Computed values

Calculations on Fr2LiNaTe2 (#115) with PET-MAD-S 1.6 (machine-learned potential) yield a Voigt–Reuss–Hill shear modulus of 5.76 GPa, a polycrystalline Young's modulus (Hill) of 15.17 GPa, an elastic tensor component C11 of 23.91 GPa, an elastic tensor component C12 of 8.50 GPa, an elastic tensor component C13 of 11.07 GPa and an elastic tensor component C33 of 16.67 GPa. Calculations on AuRh7 (#225) (+2.4% strain applied along the [110] axis) with HSE yield a calculated VBM–CBM gap of 0.00 eV.